{"compound": "AgInSnTe4", "space_group": "I-4", "method": "r²SCAN+rVV10", "mean on site force constant (Ag) [N/m]": 48, "mean on site force constant (In) [N/m]": 109, "mean on site force constant (Sn) [N/m]": 150, "mean on site force constant (Te) [N/m]": 96}
{"compound": "In2(C2O4)(SeO3)2·4H2O", "space_group": "P-1, #2", "method": "r²SCAN+rVV10", "mean on site force constant (In) [N/m]": 254, "mean on site force constant (H) [N/m]": 251, "mean on site force constant (C) [N/m]": 886, "mean on site force constant (Se) [N/m]": 557, "mean on site force constant (O) [N/m]": 385}
{"compound": "CaBe2As2", "space_group": "P-3m1", "method": "r2SCAN", "mean on site force constant (Ca) [N/m]": 90, "mean on site force constant (Be) [N/m]": 86, "mean on site force constant (As) [N/m]": 150}
{"compound": "HgIn", "space_group": "R-3m", "method": "r2SCAN", "mean on site force constant (Hg) [N/m]": 40, "mean on site force constant (In) [N/m]": 37}
{"compound": "BaGaGeNSr", "space_group": "P21/m, #11", "method": "r²SCAN+rVV10", "mean on site force constant (Ba) [N/m]": 81, "mean on site force constant (Sr) [N/m]": 69, "mean on site force constant (Ga) [N/m]": 171, "mean on site force constant (Ge) [N/m]": 97, "mean on site force constant (N) [N/m]": 126}
{"compound": "AlCuSeTe", "space_group": "I212121, #24", "method": "r2SCAN", "mean on site force constant (Cu) [N/m]": 59, "mean on site force constant (Al) [N/m]": 148, "mean on site force constant (Te) [N/m]": 145, "mean on site force constant (Se) [N/m]": 131}
{"compound": "Ba2AsP", "space_group": "Cm", "method": "r²SCAN+rVV10", "mean on site force constant (Ba) [N/m]": 67, "mean on site force constant (As) [N/m]": 91, "mean on site force constant (P) [N/m]": 83}
{"compound": "Hf3GeO8", "space_group": "P-43m", "method": "r2SCAN", "mean on site force constant (Hf) [N/m]": 361, "mean on site force constant (Ge) [N/m]": 505, "mean on site force constant (O) [N/m]": 256}